MgZn2HgSSe3 (space group Pm) by DFT (PBEsol) => average volume per atom 24.0 A^3/atom
Ba6ScPbO2 (space group Fm-3m) by N12 => average volume per atom 33.1 A^3/atom
InAlAsSb (space group P3m1) by DFT (PBEsol) => average volume per atom 28.5 A^3/atom
Ti3Fe2Ru4Si3 (space group Imm2) by r2SCAN meta-GGA => average volume per atom 12.6 A^3/atom
Ir2Co8NiPt (space group C2) by MACE-MPA-0 (machine-learned potential) => average volume per atom 12.2 A^3/atom
Lu3InS6 (space group R-3) by DFT (PBEsol) => average volume per atom 23.3 A^3/atom
CaMgCu (space group Pbcm) by MACE-MPA-0 (machine-learned potential) => average volume per atom 23.5 A^3/atom
SrCa5Se6 (space group C2/m) by DFT (PBEsol) => average volume per atom 26.0 A^3/atom
In2Al3P3S3 (space group Pmm2) by r2SCAN meta-GGA => average volume per atom 23.2 A^3/atom
K2N2Cl (space group C2/m) by PET-MAD-S 1.6 (machine-learned potential) => average volume per atom 23.7 A^3/atom
Si5C3Sn2 (space group Cm) by r2SCAN meta-GGA => average volume per atom 16.1 A^3/atom
Mg2SeIBr (space group C2/m) by PET-OMAD-S+D3(BJ) (machine-learned potential) => average volume per atom 24.4 A^3/atom
Mg3La3PdIn2 (space group P-62m) by r2SCAN meta-GGA => average volume per atom 27.3 A^3/atom
CsKZnSn (space group Ama2) by PET-OMAD-S (machine-learned potential) => average volume per atom 38.3 A^3/atom
YC (space group C2/m) by r2SCAN meta-GGA => average volume per atom 18.2 A^3/atom
NiAgBi2 (space group P-3m1) by r2SCAN+rVV10 => average volume per atom 22.2 A^3/atom